Simulation summary

With mBEEF, we obtain for the (010) surface of orthorhombic GeLa5Sn2 (Pbam) (12.7 Å thin film) a workfunction of 2.75 eV.
With HISS+SOC, we obtain for the (100) surface of tetragonal NbTa2 (I4/mmm) (9.8 Å thin film) a workfunction of 3.63 eV.
With optB88-vdW, we obtain for the (110) surface of tetragonal Ag4Ba3La (P4/mmm) (8.3 Å thin film) a workfunction of 1.73 eV.
Calculations on the (101) surface of tetragonal AlCoTa4 (P4/mcc) (7.8 Å thin film) with LDA yield a workfunction of 4.52 eV.